Simulation summary

According to evGW@r2SCAN, CsRbAgSb (Ama2) has a theoretical band-gap energy of 2.4 eV. At the DFT (r2SCAN) level, Ti4Co7Ni (P2/m) (at 5 GPa) shows a theoretical band-gap energy of 0.0 eV. According to WC, Pb2AlNbO6 (Fm-3m) has an E_form of -2.2 eV/atom. According to DFT (PBEsol), Ba2AlAu (Amm2) has a room-temperature resistivity of 119 μΩ·cm. According to DFT (PBEsol), V2CuAl (P4/mmm) has a basal-plane ρλ of 6.496 10⁻¹⁶ Ω m² and a ρ × λ parallel to the c axis of 18.62 10⁻¹⁶ Ω m². According to DFT-LDA, NaAg2BiBr3Cl3 (P1) has a CBM effective mass of 0.88 m_0. At the hybrid DFT (HSE06) level, CaZr2Ir2 (Fmmm) shows a volume per atom of 22 Å³/atom. According to DFT-LDA, Al2SSe2 (Imm2) has a volume per atom of 23 Å³/atom. At the DFT (r2SCAN) level, HfLi (P4/nmm) shows a volume per atom of 21 Å³/atom. At the vdW-DF3-opt2 level, Y2ScGaN4 (Pmmm) shows a volume per atom of 13 Å³/atom. At the DFT-LDA level, La4SnS3 (I4/mmm) shows a N(E) within ~0.4 eV of EF of 0.487 states/eV per atom. At the hybrid DFT (HSE06) level, CsNS3 (R3m) (on the lattice of FrNS3) shows a theoretical min. direct gap of 0.895 eV. At the revPBE0 level, HgZn3STe3 (P3m1) (+1.6% biaxial strain in the (10-10) plane) shows an energy relative to the unstrained structure of 3.961 meV/atom and a mean in-plane stress σ∥ (positive = tensile) of 1.363 GPa. According to DFT (PBEsol), MnPtBr6 (R-3) (remark: not the ground state) has a volume per atom of 25 Å³/atom. According to mBEEF, VHfCN (I4_1md) has a volume per atom of 10 Å³/atom. At the PBEsol+D3(BJ) level, gold(I) iodide (AuI) (P-3m1) (remark: without LO-TO splitting) shows a maximum zone-center phonon frequency (no LO-TO splitting) of 129 cm⁻¹.